| compound | symmetry | case | theory | strain-induced change in total energy [meV per atom] | avg. in-plane stress (+ = tension) [GPa] |
|---|---|---|---|---|---|
| CoRu₄ | #166 | (0001) plane strained biaxially by +1.2% | PET-OMat-S (machine-learned potential) | 6.813 | 6.666 |